[r2SCAN+rVV10] Sc2Ag2SnS6 [#12], (010)-oriented surface, film thickness 11.2 Å: ionization energy = 5.6 eV